InAgSc (P6̄2m, no. 189) / r2SCAN / net moment: 0.00 μB/atom